Calculated properties

crystal & space group & functional & result \\
\hline
TiSiO$_{4}$ (titanium orthosilicate) & F$\bar{4}$3m & DFT (PBE) & frequency of the lowest Γ-point optical mode (negative values denote imaginary frequencies) 21.49 cm^-1; mean high-frequency relative permittivity 2.600; polarization-averaged long-wavelength refractive index 1.612; refractive index difference n$_{e}$ − n$_{o}$ 0.000 \\
LiAgCO$_{3}$ & Pm & MACE-MPA-0 (machine-learned potential) & frequency of the lowest Γ-point optical mode (negative values denote imaginary frequencies) 25.23 cm^-1 \\